{"formula": "CsLi2BAs2", "sg": "I4/mmm", "xc": "DFT-HSE06", "computed bandgap energy [eV]": 2.09}
{"formula": "potassium hexachloroplumbate(IV)", "sg": "P-31m, #162", "xc": "r2SCAN+rVV10", "mass per unit volume [g/cm³]": 2.92, "E_compound − E_competing phases [meV atom⁻¹]": 94, "cohesive energy [eV atom⁻¹]": 2.93}
{"formula": "CsLuBeTe3", "sg": "Cmcm, #63", "xc": "r2SCAN+rVV10", "mass per unit volume [g/cm³]": 5.76, "E_compound − E_competing phases [meV atom⁻¹]": 10, "cohesive energy [eV atom⁻¹]": 3.99}
{"formula": "LiSr2MgRh", "sg": "P2_1/m, #11", "xc": "DFT-r2SCAN", "mean atomic volume [Å3/atom]": 30.6}